We ran RPBE on a Ge dangling bond (backed by two Ge and one O) near the interface of GeO2 on Ge(001) (0.9 Å into the Ge from interface 1, total charge 0, reaction: among the atoms of Ge-Cl + H2O, a step that breaks Ge-Cl and O-H and forms Ge-O, Ge-Cl, Ge-O and O-H) (remark: one path at one site in one model; a more direct path may be much lower; may include a change elsewhere in the stack; more than one step, with one saddle converged; not checked against measurements) and found that its transition-state energy E<sub>TS</sub> referenced to the isolated neutral passivated dangling bond and H<sub>2</sub>O(g) is 1.07 eV.